DFT results

compound & space group & system & functional & remark & result \\
\hline
4H-silicon carbide & - & Si–C defect pair (Si$_{\mathrm{C}}$–C$_{\mathrm{i}}$), 4H, C(k) site, q = +1, S = 1/2, approx. Cs symmetry & PBEsol on HSE06 geometries & this charge is never the stable one & sum of C atomic spin populations 0.70 electrons; sum of Si atomic spin populations 0.30 electrons \\
C & Fd-3m & Mg on C's site next to Sn on C's site, charge -1, spin 1/2, about C1 symmetry & DFT-HSE06 & - & sum of C atomic spin populations 0.98 electrons; sum of Mg atomic spin populations 0.02 electrons; sum of Sn atomic spin populations 0.01 electrons \\